Computed values

[HSE06] tetragonal Sc2MoO6 in P42/mnm, tetragonal, (001) face, 13.9 Å thin film: electron affinity = 2.04 eV